Calculated properties

A Si atom (bonded to 1 H at 1.49 Å and 3 Si at 2.32 to 2.33 Å; bonded to the added H; 2.0 Å into the Si from the interface) at a Si vacancy with added H (charge -1; 3.0 Å into the Si from the interface) in a stack of structural model 3 of SiO2 on (001)-oriented Si was studied in r2SCAN ΔSCF on HSE06 geometries (remark: atoms' shifts narrowly missed their lab check; one small model of the interface; atoms move off their sites; the frozen core made Si's shifts 12% too large in test molecules), where its defect-induced shift in the Si 2p binding energy of the same atom equals -0.35 eV. the reaction Al(N(CH3)2)2Br* → Al(N(CH3)2)Br* + N(CH3)2* on Al-terminated D023-ZrAl3(110) was studied in optB88-vdW//rev-vdW-DF2 (remark: the same calculation in rev-vdW-DF2 missed its lab check), where its E_TS − E_IS, with the adsorbed reactant as initial state equals 0.69 eV and its apparent activation barrier, referenced to the gas-phase reactant equals -2.37 eV. A Ga atom (bonded to 4 O; 2.98 Å from the defect) at interstitial H (charge -1; as H on metal; nearest metals In at 1.8 Å, In at 2.0 Å, Ga at 2.7 Å, Ga at 2.9 Å and Ga at 3.0 Å) in amorphous In-Ga-O with In:Ga = 1:2 was studied in LAK on r2SCAN geometries (remark: such values missed their lab check; a learned potential made the glass; usually not the lowest form at this charge), where its nuclear quadrupole coupling constant C_Q of ⁷¹Ga equals 9.8 MHz. Within r2SCAN+rVV10//rev-vdW-DF2, Ir(EtCp) adsorbed on Ir(100) (remark: the same calculation in rev-vdW-DF2 missed its lab check) is found to have an E_f [reference phases: Ir(s), CH4(g), H2(g)] of 5.30 eV. A defect pair of a F substitutional on O and a Mg substitutional on Al in alpha-Al2O3 [R-3c, no. 167] (charge -1, spin 1/2, about C1 symmetry, nucleus: Mg with 1 F at 1.94 Å and 5 O at 1.95 to 2.16 Å, part of the defect, 3.49 Å from the atom with the most spin) was studied in HSE06 hybrid DFT (remark: this charge is never the stable one; the isotropic part lacks core polarization), where its smallest-magnitude principal value of the ²⁵Mg hyperfine tensor equals -10.4 MHz, its intermediate-magnitude principal value of the ²⁵Mg hyperfine tensor equals -10.4 MHz and its largest-magnitude ²⁵Mg A-tensor eigenvalue equals -13.0 MHz. Within r2SCAN with half a core hole, an O atom (neighbours Zn at 2.00 Å (which has 4 O), In at 2.11 Å (5 O), In at 2.19 Å (6 O), In at 2.41 Å (5 O); 3.24 Å from the defect) at an O vacancy (charge 0; the missing O was bonded to 3 In; nearest metals In at 1.7 Å, In at 1.8 Å, In at 2.1 Å, In at 3.5 Å and In at 3.8 Å) in amorphous In-Zn-O with In:Zn = 5:1 (1 eV broadening applied, energy calibrant: measured ZnO peak) (remark: such values missed their lab check; a learned potential made the glass; it may ionize in a larger cell) is found to have an O K-edge absorption onset at a cross section of 0.25 Mb of 530.98 eV, an O K-edge XAS centroid (528–548 eV) of 538.34 eV, a photon energy of the 1st of 4 absorption maxima at the oxygen K edge of 533.4 eV, an energy of the 2nd of 4 peaks in the O K-edge XANES of 536.9 eV, a photon energy at the 3rd of 4 O K-edge absorption maxima of 539.7 eV and an energy position of peak 4 of 4 in the O K-edge X-ray absorption near-edge structure of 546.4 eV. Within r2SCAN-D4/SMD//B3LYP-D4, the aqueous oxidation of the Si-Si bond of SiF3-SiH2BH3⁻ (a cluster model of boron-doped silicon) by HO2⁻ (3 further explicit waters, etchant at 1 mol/L, multistep oxidation) (remark: this method missed its lab check; no saddle was found, so a constrained structure stands in for it; continuum solvation is poor at so high a charge) is found to have a G_rel of the 1st TS (forming Si–O bond, 25 °C, zero at separated reactants) of 25.5 kJ mol⁻¹. Within HSE06 hybrid DFT, a defect pair of a Li substitutional on Ga and a P substitutional on N in α-GaN (ground-state configuration in each charge state) (remark: not checked against measurements) is found to have a ΔE_form at ε_vol = -1.5% (hydrostatic), q = -1, E_F at VBM of 218 meV, a ΔE_form at ε_vol = +1.5% (hydrostatic), q = -1, E_F at VBM of -222 meV, a formation enthalpy change of the defect in charge state -1 with -2% equibiaxial strain in the (001) plane, Fermi energy at the valence-band edge of 563 meV, a formation enthalpy change of the defect in charge state -1 with +2% equibiaxial strain in the (001) plane, Fermi energy at the valence-band edge of -746 meV, a strain-induced shift in formation energy for charge state q = -1 with E_F at the valence band maximum, uniaxial stress along [100], ε = -1% of 60 meV and a strain-induced shift in formation energy for charge state q = -1 with E_F at the valence band maximum, uniaxial stress along [100], ε = +1% of -139 meV.